DFT (r2SCAN) run on Al6P3Sb2As (Pm) finished: formation energy = -0.51 eV per atom
vdW-DF run on GeSb2Se4 (R3m), neutral Ge on the Se site (next to 3 Ge), supercell of 28 atoms finished: calculated gap between the highest occupied and lowest unoccupied levels = 0.000 eV
DFT (PBE) run on TiNbO4 (I-4m2), (100) surface, 7.8 Å film finished: D(E) averaged from about 0.2 eV below to about 0.2 eV above E_F = 0.225 states/eV per atom, maximum site-projected spin moment = 0.002 Bohr magnetons
DFT (PBEsol) run on Pd3NiGe2Si2 (Pm) finished: D(E) averaged from about 0.4 eV below to about 0.4 eV above E_F = 0.292 states/eV per atom, ΔE_mix vs. Pmc21 Ni2GeSi and Pmc21 Pd2GeSi = 19.36 meV atom⁻¹
DFT (PBEsol) run on Ta2PbLi2O7 (I4/mmm) finished: average volume per atom = 11.9 Å³/atom
DFT (PBE) run on Al2Ti4CN (10-10) surface (P-3m1), 7.9 Å thick layer finished: surface energy = 2.50 J/m2
DFT (PBEsol) run on WTaSi4 (Cmmm) finished: D(E) averaged from about 0.4 eV below to about 0.4 eV above E_F = 0.250 states/eV per atom
DFT (PBE) run on ordered Cd0.5Zn0.5S (11-20) surface (P3m1), 7.9 Å thick layer finished: surface energy = 0.28 J/m2
DFT (PBE) run on trigonal platinum dibismuthide (P31m) finished: D(E) averaged from about 0.4 eV below to about 0.4 eV above E_F = 0.432 states/eV per atom
rSCAN run on silicon (Si), (001) slab, H-terminated 21.7 Å slab finished: IP = 4.99 eV
DFT (PBE) run on Sn2Si3C2Ge3 (Cm), (010) surface, 7.5 Å film finished: D(E) averaged from about 0.2 eV below to about 0.2 eV above E_F = 0.166 states/eV per atom
DFT (r2SCAN) run on ordered Hf0.5Ti0.5Si2 (Amm2), neutral Ti on the Si site (site 4 of 4), 30-atom supercell, referenced to the pure elements (remark: doubtful: it includes the strain energy of another functional's geometry) finished: defect formation energy = 1.22 eV